Calculated properties

Compound; Space group; Theory; Refractive index at 589 nm (across c); Refractive index at 589 nm (along c)
tetragonal FrRb₂Au₃; P4/mmm; r²SCAN shifted to the HSE06 gap; 3.06; 3.27